Computed values

acid hydrolysis of the Ga–As bond in the GaAs cluster model Ga(OH)2(H2O)-AsH2 by aqueous H3O⁺, 1 further explicit water, etchant at 1 mol/L, hydrolysis; LC-ωPBE-D3(BJ)/SMD//B3LYP-D4 (remark: this method missed its lab check; the metal has fewer neighbors than in many solids, so may react far more easily than its film; the metal may hold too few waters; with so few waters the separated reactants lie too high, so the etchant seems too reactive; ωB97M-V's barriers on metals are below measured ones); Gibbs free energy of activation ΔG‡ at 25 °C for the greatest climb from the reactants or any previously reached minimum: 54.4 kJ/mol; log10 k (Eyring, per bond, k in s⁻¹, 25 °C, 1 M etchant): 3.3
the gas-phase dissociative ionization e⁻ + HfF3(NH2) → HfF3⁺ + NH2 + 2 e⁻; PBE0-D3(BJ)//ωB97X-D3(BJ) (remark: not checked against measurements); thermochemical threshold Eth(0 K): 12.56 eV
Al3Li (Pm-3m), 0.2 at.% excess Li; RPBE + dilute-defect thermodynamics (remark: the same calculation in r2SCAN missed its lab check on diffusion in compounds; a lower path may exist); sum of effective vacancy formation energy and migration energy for diffusion via Li vacancies at 300 °C: 1.75 eV
orthorhombic NiSi (Pnma), one He atom captured by the Ni monovacancy, He with 6 Si and 4 Ni neighbors; r2SCAN (remark: rough, from a coarse k-mesh); relaxation volume: 1.4 Å^3
the gas-phase reaction W(CO)4 → W(CO)3 + CO; ωB97M(2)//PBE0-D3(BJ) (remark: this method missed its lab check); BDE at 298 K: 184.6 kJ/mol
interstitial nitrogen in an amorphous HfO2 stack between Ti3AlC(001) electrodes, defect density = 7.2×10¹³ cm⁻², located in the electrode's outer plane at interface 1; HSE06 (remark: one site in one model; run without spin); charge state of the N atom by Bader charge partitioning: -2.17 e
hydroxylated monoclinic HfO2(001) surface (7.6 bridging OH/nm²), C atom (in C6H18N3Sn; bonded to 3 H and N; C-N 1.48 Å; one of 5 alike) of the adsorbed product of the step O-H* + Sn(NMe2)4 → O-Sn(NMe2)3* + HNMe2, adsorbed at an areal density of 0.95/nm²; r²SCAN+rVV10 (remark: the product may have lower forms); shortest C–H bond length: 1.08 Å; longest C-H bond distance: 1.10 Å; height above the topmost non-hydrogen atom of the adsorbate-free surface: 2.3 Å
B/P co-doped amorphous silica (3 B and 2 P per 14 Si, Si28B6P4O75 supercell), reaction P-O + NH3 → P-NH2 + H-O of one molecule with one P-O bond, mean of representative bonds, n = 3; rev-vdW-DF2 on r²SCAN+rVV10 geometries (remark: barely checked against measurements; the glass is a bond-switching model; probably about 0.2 eV too low, to judge by coupled cluster on molecules; at some sites a higher saddle may lie on the way; at some sites the H passes by way of another atom); transition-state energy relative to the gas-phase molecule and pristine glass: 1.42 eV
gaseous RhCp(OH2), name: aqua(cyclopentadienyl)rhodium; ωB97M-V without VV10//ωB97X-D3(BJ); electric dipole moment: 4.25 D
the gas-phase dissociation Hf(iPr)Cl3 → HfCl3 + iPr; B2GP-PLYP-D3(BJ)//ωB97X-D3(BJ) (remark: not checked against measurements); bond dissociation energy D_0: 3.08 eV
loss of one Cl atom from adsorbed MoOCl4 to the Mo(110) surface, leaving MoOCl3* and Cl*, at an oxygen precoverage of 5.3 atoms per nm², supercell area of 1.12 nm²; r²SCAN+rVV10//rev-vdW-DF2 (remark: the same calculation in rev-vdW-DF2 missed its lab check on clean surfaces' barriers; the layer rearranges into a higher form than its reference, and a lower one may exist; the clean surface's value is doubtful); transition-state destabilization relative to the clean surface, both energies referenced to the gas (positive = less stable): 1.15 eV
first reaction intermediate formed when H2SO4 breaks the In-As bond of In(OH)2(H2O)-AsH2 (a model cluster for InAs) in water, 3 further explicit waters, etchant at 1 mol/L, its parts already together, a path on which the metal first binds the new group; at this point: with the bond whole and a new group other than water on the metal; B3LYP-D4/C-PCM; length of the In–As bond to the leaving group: 2.579 Å
gaseous GaFI2⁺, doublet, cation of: fluorodiiodogallium; ωB97X-D3(BJ); Ga Hirshfeld charge: 0.65 e; F Hirshfeld charge: -0.22 e; Hirshfeld atomic charge of each I: 0.28 e; Hirshfeld spin population on the Ga atom: 0.01; Hirshfeld spin population on the F atom: 0.00; Hirshfeld atomic spin population of each I: 0.50
the reaction C2H2* + O* → CHC* + OH* on Ru(0001); rev-vdW-DF2; dTS(C-H), breaking bond: 1.47 Å; forming H-O bond distance at the TS: 1.28 Å; ν_imag of the transition state (magnitude, slab frozen): 1714 1/cm; net charge on the adsorbate at the saddle point (Bader partitioning): -1.35 e; ΔZPE‡ (forward): -0.16 eV
initially bare amorphous InGaZnO4 surface at an adsorbed HBr coverage of 0.9 nm⁻², 1.16 nm² supercell; HSE06//r²SCAN+rVV10 (remark: one patch of a glass that a learned potential made); highest occupied state of the slab's upper half relative to the vacuum level: -7.81 eV; LUMO energy of the top half of the slab with respect to the vacuum level: -4.89 eV
non-crystalline In-Zn oxide of metal composition In:Zn = 1:3, O atom (bonded to 2 In and 2 Zn; 2.88 Å from the defect) at an O vacancy holding one H (charge +1; as H on metal; the missing O was bonded to 2 In and 2 Zn; nearest metals In at 2.1 Å, Zn at 2.2 Å, In at 2.5 Å, Zn at 2.7 Å and Zn at 2.7 Å); LAK on r²SCAN geometries (remark: such values missed their lab check; a learned potential made the glass); ¹⁷O QCC (C_Q): 3.63 MHz
wurtzite-structure Al0.75Sc0.25N with 6.25% cation-site occupancy by silicon and 2.08% charge-compensating metal-site vacancies, (0001) epitaxial film, +2% biaxial strain, alloy modeled by one Al32Sc12Si3N48 SQS; PBEsol (remark: the same calculation in r2SCAN+rVV10 missed its lab check); high-frequency dielectric constant perpendicular to the c axis: 5.26; high-frequency relative permittivity ε∞ along c: 5.57
an extra O atom in amorphous Ta75Si25, in one cell, at the highest saddle of the easiest endless path, with nearby atoms Ta 1.95, Ta 2.00, Ta 2.07 Å away, without zero-point energy; PBEsol on rescaled r²SCAN geometries (remark: not checked against measurements; for H in metallic glasses such barriers are mostly above the measured ones; a learned potential made the glass); Ea,perm (per atom, vs. triplet O2 gas): -2.08 eV
clean Co(0001), ordered monolayer of the carboxylic acid C7H6O2 (R-COOH → RCOO* + ½ H2, R = phenyl), 4.76 molecules/nm², 2 per cell; r²SCAN+rVV10 on rev-vdW-DF2 geometries (remark: not checked against measurements; uncertain by about 0.2 μB); change in spin moment of the ferromagnetic slab upon adsorption: 0.2 μB per molecule
gas-phase electron-impact dissociative ionization e + SiO(OH) → SiO⁺ + OH + 2e; ωB97M-V//ωB97X-D3(BJ) (remark: not checked against measurements); thermochemical threshold Eth(0 K): 13.98 eV
gaseous ScH⁻, doublet, anion of: scandium monohydride; ωB97X-D3(BJ); zero-point energy: 0.074 eV; harmonic wave number ν̃_harm: 1200 1/cm
overlayer of O atoms on TiSi(210) (Si termination, b < c < a), supercell area of 0.97 nm²; RPBE//rev-vdW-DF2 (remark: not checked against measurements; the surface itself rearranges); mean reaction energy per adsorbate for forming the adlayer from O2(g), at 10.3 nm⁻²: -3.33 eV; mean reaction energy per adsorbate for forming the adlayer from O2(g), at 12.3 nm⁻²: -3.26 eV; mean reaction energy per adsorbate for forming the adlayer from O2(g), at 14.4 nm⁻²: -3.23 eV
elementary step CH3N(CH2)CHCH(CH3)O* + * → CH3CH(O)CHN(CH2)CH2* + H* on NiSi2(111) with Si termination; RPBE//rev-vdW-DF2 (remark: the barrier may be too low, as DFT didn't follow the whole path); Ea from the adsorbed reactant: 0.94 eV
hydroxyl-covered anatase TiO2(001) with a terminal OH density of 4.7 × 10¹⁴ cm⁻², adsorbed product of the step OH* + EtSH → SEt* + H2O, adsorbed at an areal density of 0.78/nm²; r²SCAN on r²SCAN+rVV10 geometries (remark: the real surface's full reconstruction is left out; the product may have lower forms); vacuum level with the adsorbate relative to that of the adsorbate-free surface: -0.10 eV